Computed values

1. SiO2 on 4H-SiC(11-20), C dangling bond (backed by three Si) (charge 0; spin moment 1 μB; 0.9 Å into the 4H-SiC from the interface; nearest its centre are C at 0.0 Å, Si at 1.9 Å and Si at 1.9 Å) in a stack: PBEsol on HSE06 geometries (remark: atoms' shifts narrowly missed their lab check; one small model of the interface) change in initial-state C 1s binding energy caused by the defect at one atom 0.0 Å from its centre 0.55 eV, defect-induced Si 2p core-level binding energy shift (initial-state approximation, mean of 2 atoms at 1.9 Å from the defect centre, lower-valued of 2 groups there) -0.05 eV, defect-induced Si 2p XPS binding energy shift in the initial-state approximation for the one atom of the higher-valued of 2 types located 1.9 Å from the center of the defect 0.01 eV, mean initial-state C 1s core-electron binding energy shift (ΔCEBE) induced by the defect on 3 atoms lying 2.9 Å from its centre 0.06 eV, change in initial-state O 1s binding energy caused by the defect at one atom 2.9 Å from its centre 0.01 eV, mean initial-state O 1s core-electron binding energy shift (ΔCEBE) induced by the defect on 2 atoms lying 3.0 Å from its centre 0.00 eV